Computed values

With scalar-relativistic Hartree-Fock, we obtain for the beryllium–iodine neutral-atom pair in isolation (zero of energy at infinitely separated atoms, lowest electronic state obtained) (remark: not checked against measurements; the basis may hold a barely bound electron too tightly) a pair interaction energy at an interatomic distance of 0.3 Å of 1744.5 eV.